Simulation summary

PtPdTe4 (C2/m), -0.8% biaxial strain in the (001) plane
functional: PET-MAD-S 1.6 (machine-learned potential)
volume per atom: 25.7 Å³/atom